First-principles data

Crystal & Case & Functional & Remark & Result \\
\hline
outward diffusion of Cl at the Rh(110) surface & 1.6 Cl atoms/nm², from its most stable site 2.15 to 4.3 Å deep to that on the surface & rev-vdW-DF2 + harmonic transition-state theory & not checked against measurements; metastable, as a structure with a displaced host atom lies over 1 eV lower; a lower route may have been missed & log10 of the rate constant in s⁻¹ (200 °C) 10.5; log10 of the rate constant in s⁻¹ (300 °C) 10.9; log10 of the rate constant in s⁻¹ (400 °C) 11.2 \\
clean NiSi(010) (Pnma setting, b the shortest axis) & surface Si atom (bonded to 4 Ni and Si, and to Cl of the adsorbate; level with the adsorbate-free surface's top heavy atom) beside intact adsorbed AlMeCl2, coverage 0.89 per nm² & PBEsol ΔSCF on r2SCAN+rVV10 geometries & its lab check passed, but had no case like this; the thin slab distorts; the surface is metastable, as it has a lower form; at best metastable, as a reacted form is lower & core-level Si 2p3/2 binding energy (from the Fermi level, calibrated to one measured line) 100.10 eV; core-level Si 2p3/2 binding-energy shift (relative to the substrate's own line) 0.34 eV \\